Calculated properties

PET-MAD-S 1.6 (machine-learned potential) run on ordered SnS0.5Se0.5(11-20) surface (R-3m, no. 166), film 8.3 angstroms in thickness finished: E_surf = 0.1 J/m2
PET-OMat-S (machine-learned potential) run on δ-WN(11-20) surface (P-6m2, no. 187), film 8.6 angstroms in thickness finished: E_surf = 1.7 J/m2
WC run on rutile TiO2 (P42/mnm), (100) surface, 9.3 Å film finished: E_surf = 0.9 J/m2 [measured: TiO2 (rutile, P42/mnm): mean surface energy 2.2 J/m² (surface enthalpy)]
EAM (force field) run on AlCu(11-20) surface (P-6m2, no. 187), film 11.0 angstroms in thickness finished: E_surf = 1.4 J/m2
PBE run on TaWN2(11-20) surface (P3m1, no. 156), film 9.1 angstroms in thickness (remark: doubtful: it includes the strain energy of another functional's geometry) finished: E_surf = 1.1 J/m2
PBE run on M'-LuTaO4(010) surface (P2/c, no. 13), film 5.4 angstroms in thickness (remark: doubtful: it includes the strain energy of another functional's geometry) finished: E_surf = 0.6 J/m2
PET-OMat-S+D3(BJ) (machine-learned potential) run on rock-salt CdS (Fm-3m), (001) surface, 5.4 Å film finished: E_surf = 0.5 J/m2
PBE run on PtCu2 (Immm), (110) surface, 10.9 Å film finished: E_surf = 1.3 J/m2